{"compound": "orthorhombic La₃Au₄In₄", "space_group": "Immm, no. 71", "method": "DFT-r2SCAN", "reflectance (450 nm) [%]": 56, "reflectance (550 nm) [%]": 56, "reflectance (633 nm) [%]": 54, "reflectance (650 nm) [%]": 54}
{"compound": "V3Mn4Co", "space_group": "P4/mmm", "method": "DFT-r2SCAN", "reflectance (450 nm) [%]": 52, "reflectance (550 nm) [%]": 49, "reflectance (633 nm) [%]": 48, "reflectance (650 nm) [%]": 48}
{"compound": "Ta8Ir", "space_group": "I4/mmm", "method": "DFT-r2SCAN", "reflectance (450 nm) [%]": 53, "reflectance (550 nm) [%]": 58, "reflectance (633 nm) [%]": 62, "reflectance (650 nm) [%]": 62}
{"compound": "Sc8P3OS4", "space_group": "R-3m", "method": "DFT-r2SCAN", "reflectance (450 nm) [%]": 25, "reflectance (550 nm) [%]": 19, "reflectance (633 nm) [%]": 18, "reflectance (650 nm) [%]": 23}
{"compound": "Y6BiP2Se3", "space_group": "C2/m", "method": "r²SCAN+rVV10", "reflectance (450 nm) [%]": 28, "reflectance (550 nm) [%]": 22, "reflectance (633 nm) [%]": 20, "reflectance (650 nm) [%]": 19}
{"compound": "cubic TiPdPtGa", "space_group": "F4̄3m, no. 216", "method": "DFT-r2SCAN", "reflectance (450 nm) [%]": 36, "reflectance (550 nm) [%]": 48, "reflectance (633 nm) [%]": 47, "reflectance (650 nm) [%]": 45}
{"compound": "monoclinic TiPdSi", "space_group": "P2₁/m, no. 11", "method": "DFT-r2SCAN", "reflectance (450 nm) [%]": 51, "reflectance (550 nm) [%]": 56, "reflectance (633 nm) [%]": 58, "reflectance (650 nm) [%]": 58}
{"compound": "ScCo2Ga", "space_group": "Fm-3m", "method": "DFT-r2SCAN", "reflectance (450 nm) [%]": 47, "reflectance (550 nm) [%]": 51, "reflectance (633 nm) [%]": 50, "reflectance (650 nm) [%]": 49}
{"compound": "tetragonal YZr₂InN", "space_group": "P4/mmm, no. 123", "method": "DFT-r2SCAN", "reflectance (450 nm) [%]": 57, "reflectance (550 nm) [%]": 56, "reflectance (633 nm) [%]": 50, "reflectance (650 nm) [%]": 50}
{"compound": "tetragonal Sr₂CaPt₄Zn₃", "space_group": "P4̄m2, no. 115", "method": "DFT-r2SCAN", "reflectance (450 nm) [%]": 42, "reflectance (550 nm) [%]": 54, "reflectance (633 nm) [%]": 55, "reflectance (650 nm) [%]": 56}
{"compound": "orthorhombic RhPdB", "space_group": "Fdd2, no. 43", "method": "DFT-r2SCAN", "reflectance (450 nm) [%]": 48, "reflectance (550 nm) [%]": 49, "reflectance (633 nm) [%]": 52, "reflectance (650 nm) [%]": 53}
{"compound": "CaRh2Al", "space_group": "P4/mmm", "method": "DFT-r2SCAN", "reflectance (450 nm) [%]": 49, "reflectance (550 nm) [%]": 58, "reflectance (633 nm) [%]": 60, "reflectance (650 nm) [%]": 59}
{"compound": "FeCo2Ni", "space_group": "Cmme", "method": "DFT-r2SCAN", "reflectance (450 nm) [%]": 57, "reflectance (550 nm) [%]": 63, "reflectance (633 nm) [%]": 64, "reflectance (650 nm) [%]": 64}
{"compound": "Ca2IrCu3Sn4", "space_group": "P-4m2", "method": "DFT-r2SCAN", "reflectance (450 nm) [%]": 45, "reflectance (550 nm) [%]": 52, "reflectance (633 nm) [%]": 64, "reflectance (650 nm) [%]": 66}
{"compound": "tetragonal Fe₂AlGe", "space_group": "P4/mmm, no. 123", "method": "DFT-r2SCAN", "reflectance (450 nm) [%]": 45, "reflectance (550 nm) [%]": 44, "reflectance (633 nm) [%]": 49, "reflectance (650 nm) [%]": 49}
{"compound": "cubic CrMnIrGe", "space_group": "F4̄3m, no. 216", "method": "DFT-r2SCAN", "reflectance (450 nm) [%]": 47, "reflectance (550 nm) [%]": 46, "reflectance (633 nm) [%]": 47, "reflectance (650 nm) [%]": 48}
{"compound": "Zr2Ni2Cu2GaAl", "space_group": "P-4m2", "method": "DFT-r2SCAN", "reflectance (450 nm) [%]": 46, "reflectance (550 nm) [%]": 40, "reflectance (633 nm) [%]": 46, "reflectance (650 nm) [%]": 47}
{"compound": "tetragonal Ti₃RuIr₂", "space_group": "P4/mmm, no. 123", "method": "DFT-r2SCAN", "reflectance (450 nm) [%]": 54, "reflectance (550 nm) [%]": 55, "reflectance (633 nm) [%]": 51, "reflectance (650 nm) [%]": 50}
{"compound": "monoclinic La₃RhIr", "space_group": "C2/m, no. 12", "method": "DFT-r2SCAN", "reflectance (450 nm) [%]": 47, "reflectance (550 nm) [%]": 44, "reflectance (633 nm) [%]": 45, "reflectance (650 nm) [%]": 45}
{"compound": "tetragonal Ag₄Au₄In", "space_group": "I4/mmm, no. 139", "method": "DFT-r2SCAN", "reflectance (450 nm) [%]": 59, "reflectance (550 nm) [%]": 83, "reflectance (633 nm) [%]": 89, "reflectance (650 nm) [%]": 90}
{"compound": "monoclinic Ca₄InSi", "space_group": "C2/c, no. 15", "method": "DFT-r2SCAN", "reflectance (450 nm) [%]": 44, "reflectance (550 nm) [%]": 53, "reflectance (633 nm) [%]": 60, "reflectance (650 nm) [%]": 61}
{"compound": "rhombohedral AuInGa₂", "space_group": "R3m, no. 160", "method": "DFT-r2SCAN", "reflectance (450 nm) [%]": 74, "reflectance (550 nm) [%]": 78, "reflectance (633 nm) [%]": 81, "reflectance (650 nm) [%]": 81}
{"compound": "orthorhombic Y₄SbSe₃", "space_group": "Cmmm, no. 65", "method": "r²SCAN+rVV10", "reflectance (450 nm) [%]": 22, "reflectance (550 nm) [%]": 19, "reflectance (633 nm) [%]": 27, "reflectance (650 nm) [%]": 32}
{"compound": "tetragonal LaNbGe", "space_group": "P4/nmm, no. 129", "method": "DFT-r2SCAN", "reflectance (450 nm) [%]": 52, "reflectance (550 nm) [%]": 52, "reflectance (633 nm) [%]": 50, "reflectance (650 nm) [%]": 51}